First-principles data

Task: estimate the HSE06 on r2SCAN+rVV10 geometries result for Pca2₁ HfO₂ with La on 6.25% and Ta on 6.25% of the cation sites ((001) epitaxial film, -2% biaxial strain, alloy modeled by one Hf₂₈La₂Ta₂O₆₄ SQS, polarization reversal of 32 formula units along the lowest path found without constraints) (remark: not checked against measurements).
Answer: switching barrier 36.3 meV per formula unit

Q: What does LAK on r2SCAN geometries give for a Ga atom (bonded to 4 O; 3.73 Å from the defect) at interstitial H (charge +1; as a hydroxyl; nearest metals Ga at 2.5 Å, Zn at 2.6 Å, Zn at 2.7 Å, Ga at 2.8 Å and Zn at 3.0 Å) in amorphous Ga-Zn-O with Ga:Zn = 1:2 (remark: such values missed their lab check; a learned potential made the glass; includes a lasting rearrangement of the glass)?
A: The quadrupole coupling C_Q of ⁷¹Ga is -9.5 MHz.

Q: What does r2SCAN-D4//ωB97X-D3(BJ) give for the reactant complex of the gas-phase protolysis Al(C2H5)2F + HF → Al(C2H5)F2 + C2H6 (singlet) (remark: not checked against measurements)?
A: The enthalpy at 298 K relative to the separated reactants is -54.8 kJ/mol.

Task: estimate the r2SCAN-D4//rev-vdW-DF2 result for solid Sc(C13H28N3)3 (C13H28N3 has SMILES CC(C)N=C([N-]C(C)C)N(C(C)C)C(C)C) (molecular solid in P21/c, primitive cell of 4 formula units, assumed to pack like the corresponding cerium compound) (remark: the same calculation in rev-vdW-DF2 missed its lab check on differences between like compounds).
Answer: static sublimation energy (no vibrations) 150.1 kJ/mol, sublimation enthalpy at 298 K (estimated as the static energy minus 2RT) 145.2 kJ/mol and D4 dispersion part of the static sublimation energy 118.8 kJ/mol

Q: What does ωB97X-D3(BJ) give for the gas-phase reaction Ru(cymene)(chd) + CH₃ → Ru(cyclo[C(C(CH₃)₂)CHCHC(CH₃)CHCH])(chd) + CH₄ (chd: 1,3-cyclohexadiene, cymene: p-cymene)?
A: The reaction entropy at 298 K and 1 bar is 3.9 J/(mol K) and the zero-point contribution to the reaction enthalpy is 2.5 kJ/mol.

Q: What does HSE06 ΔSCF on r2SCAN+rVV10 geometries give for a C atom (in C2H6O2Sb; bonded to 2 H, O and C) of the adsorbed product of the step O-Sb(OEt)2* + H2O → O-Sb(OH)(OEt)* + EtOH (earlier: Sb(OEt)3 binds at O-H and loses OEt as EtOH) on low-cristobalite SiO₂ (101) facet terminated by single silanols at 4.9/nm² (at a coverage of 0.61/nm²) (remark: not checked against measurements; the product may have lower forms; less sure, as electrons probably drifted into a level that the hole pulls down)?
A: The core-level C 1s binding-energy shift (relative to C bonded to 2 H, O and C in gaseous Sb(OEt)3) is 0.53 eV.

Q: What does r2SCAN+rVV10 give for Y/V co-substituted HfO₂ (monoclinic, P21/c) with cation fractions of 9.38% and 9.38%, respectively (fully relaxed, single Hf₂₆Y₃V₃O₆₄ SQS) (remark: not checked against measurements)?
A: The mean optical permittivity is 4.88.

Task: estimate the TASK result for an As dangling bond (backed by one As, one Ga and one In) with added S near the interface of Al₂O₃ on As-terminated In₀.₅Ga₀.₅As(001) (at a depth of 0.9 Å in In₀.₅Ga₀.₅As, measured from interface 1 between its upper As-terminated (001) face and Al₂O₃) (remark: one site in one model; shallow levels aren't counted; a lower structure may be missing; the passivant also bonds to other atoms).
Answer: stable charge across the gap of In0.5Ga0.5As -1 e

Q: What does r2SCAN ΔSCF give for an O atom (neighbours Zn at 1.78 Å (which has 3 O), Zn at 1.91 Å (4 O), Zn at 1.91 Å (4 O); 3.05 Å from the defect) at an O vacancy holding one H (charge +1; as H on metal; the missing O was bonded to 1 Ga and 2 Zn; nearest metals Ga at 1.8 Å, Zn at 1.9 Å, Zn at 2.4 Å, Zn at 3.3 Å and Zn at 3.6 Å) in amorphous Ga-Zn-O with Ga:Zn = 1:5 (remark: not checked against measurements; a learned potential made the glass; without the cell's charged background, about 0.2 eV higher per unit of positive charge)?
A: The core-level O 1s binding-energy shift (relative to its element's mean in the defect-free film) is -0.22 eV.

Task: estimate the DD-PBE0 on HSE06 geometries result for Y_{Sn} in tetragonal rutile SnO₂ (charge 0, spin 1/2, about Cs symmetry, nucleus: O with 3 Sn at 2.06 to 2.10 Å, 2.84 Å from the atom with the most spin, mean of 2 alike).
Answer: isotropic ¹⁷O hyperfine coupling a -2.44 MHz, axial ¹⁷O hyperfine coupling b (A∥ = a + 2b) -4.76 MHz, quadrupole coupling eQVzz/h of ¹⁷O 6.38 MHz and net spin on the atom (in its Voronoi cell) 0.024 electrons

Q: What does r2SCAN+rVV10 give for the reaction Si-H + NH3 → Si-NH2 + H2 of one molecule with one Si-H bond in H₁₂Si₁₀₈ model of a-Si:H with 10% H (at one representative 1.5 Å bond, attacked Si with bond lengths Si–H 1.50 Å and Si–Si 2.30, 2.32 and 2.32 Å, leaving H bonded to 1 Si) (remark: not checked against measurements; a learned potential made the glass; other bonds change too; some cells of the glass have a lower form)?
A: The energy of the molecule beside the bond before it reacts (relative to the free gas and the empty glass) is -0.49 eV.

Q: What does PBEsol on r2SCAN geometries give for Naᵢ in tetragonal IrO₂ in P4₂/mnm, no. 136 (remark: not checked against measurements)?
A: The solution energy (against bulk Na) is 1.53 eV.

Q: What does LAK on r2SCAN geometries give for an In atom (bonded to 5 O at 2.05 to 2.31 Å) in amorphous In-Ga oxide (In:Ga = 1:2) (defect-free, quenched sample 8) (remark: such values missed their lab check, which had only other elements; a learned potential made the glass; the sign means little, as η is near 1)?
A: The quadrupole coupling C_Q of ¹¹⁵In is 116 MHz.

Q: What does RPBE on r2SCAN+rVV10 geometries give for a short-circuited Mo(110)/Hf₀.₅Zr₀.₅O₂(001)/Mo(110) capacitor with a polar Pca2_1 film (8 cation planes thick, ordered alloy, bcc Mo strained to fit the film, single domain, polarization counted from cubic fluorite, with In in place of all the outermost cations and 1/2 O removed for each outermost cation at its top interface, polarized toward the top interface) (remark: not checked against measurements; an interface reacted)?
A: The shift of the top interface's electron barrier from the stoichiometric interface's is 0.77 eV.

Task: estimate the r2SCAN ΔSCF result for a Ga atom (neighbours O at 1.88, 1.89, 1.99 and 2.23 Å; H at 1.64 Å; nearest metal Zn at 2.93 Å; 1.64 Å from the defect) at an O vacancy with one H 3.7 Å away (charge -1; as H on metal; the missing O was bonded to 1 In, 1 Ga and 1 Zn; the metals nearest to the vacant site are In at 2.2 Å, In at 2.6 Å, Ga at 3.3 Å, Zn at 3.6 Å and Ga at 3.8 Å) in amorphous In-Ga-Zn oxide (In:Ga:Zn = 2:1:1) (remark: not checked against measurements; a learned potential made the glass; it may ionize in a larger cell; metals trap two of the electrons, and in HSE06 such forms are almost never as stable as charge +1; includes a lasting rearrangement of the glass; without the cell's charged background, about 0.2 eV higher per unit of positive charge).
Answer: core-level Ga 2p binding-energy shift (relative to its element's mean in the defect-free film) -0.45 eV

Q: What does LAK on r2SCAN geometries give for an In atom (bonded to 6 O; 3.87 Å from the defect) at an O vacancy holding one H (charge -1; as H on metal; the missing O was bonded to 4 In; nearest metals In at 1.9 Å, In at 1.9 Å, In at 2.2 Å, In at 2.7 Å and In at 3.9 Å) in amorphous 4:1:1 indium-gallium-zinc oxide (remark: such values missed their lab check, which had only other elements; a learned potential made the glass; it may ionize in a larger cell; metals trap two of the electrons, and in HSE06 such forms are almost never as stable as charge +1)?
A: The quadrupole coupling C_Q of ¹¹⁵In is -190 MHz.